## PdTa in P4/mmm, No. 123
AM05 results
calculated energy band gap: 0.00 eV

## (100) InPtRhHf surface in I-4m2, No. 119, 6.3 Å film
HSE06 results
calculated energy band gap: 0.00 eV

## (001) RhLaBN surface in P4/nmm, No. 129, 14.9 Å film
MS0 results
calculated energy band gap: 0.00 eV

## (100) SnZrHf surface in Pnma, No. 62, 11.7 Å film
optB88-vdW results
calculated energy band gap: 0.00 eV

## GaTi2N, (11-20)-oriented slab, about 9 Å thick (on the ordered crystal's own axes), with Zr for the outermost Ti
HSE06 results
calculated energy band gap: 0.00 eV

## Bi2VSbO8 in I-4
optB88-vdW results
calculated energy band gap: 2.39 eV

## MgWN2 in P63/mmc
evGW0@r2SCAN results
calculated energy band gap: 1.71 eV

## (110) NiRuY2 surface in P4/mmm, No. 123, 11.9 Å film
PBEsol results
calculated energy band gap: 0.00 eV

## (110) Pb2SeO4F2 surface in C2/c, No. 15, 8.7 Å film
HISS results
calculated energy band gap: 5.77 eV

## La2PtAs2 in P63/mmc, (10-10) surface, 3.8 Å film
PBEsol results
remark: doubtful: the gap is so narrow that the bands may be crossed or inverted
calculated energy band gap: 0.08 eV

## Mo2W3S5Se5 in Cm, No. 8, two-dimensional (2D) nanosheet, 2 layers
HSE06+D3(BJ) results
calculated energy band gap: 1.72 eV

## Ir5RhCo8 in C2
HSE06 results
calculated energy band gap: 0.00 eV

## (100) NaH3ZnO3 surface in P42bc, No. 106, 10.7 Å film
HSE06 results
calculated energy band gap: 4.37 eV

## Th2S2SeH2 in R-3m, No. 166
r2SCAN+rVV10 results
calculated energy band gap: 2.96 eV

## CuPd2Ni2 in Cmcm, No. 63
BEEF-vdW results
calculated energy band gap: 0.00 eV

## (110) HgBeS2 surface in I-42d, No. 122, 7.7 Å film
r2SCAN results
calculated energy band gap: 2.44 eV

## (010) CdCu2SiSSe3 surface in Cm, No. 8, 8.0 Å film
N12-SX results
calculated energy band gap: 2.24 eV

## CaPd4Ge2 in P42/mnm, (001) surface, 3.9 Å film
HSE06 results
calculated energy band gap: 0.00 eV

## TmNi2P2 in I4/mmm
HSE03 results
calculated energy band gap: 0.00 eV

## Te2SeSO8 in Cm, No. 8
DD-r2SCANH results
calculated energy band gap: 5.04 eV

## Ti5Au2Al in I4/mmm, (100) surface, 10.0 Å film
HSE06 results
calculated energy band gap: 0.00 eV

## Ga3B2P3Sb2 in R3m, (11-20) surface, 3.8 Å film
HSE06 results
calculated energy band gap: 1.84 eV

## (11-20) AlGa2BAs4 surface in R3m, No. 160, 3.9 Å film
sX-LDA results
calculated energy band gap: 2.01 eV

## Hg2Zn2TeSe3 in Cm, No. 8
LDA results
calculated energy band gap: 0.00 eV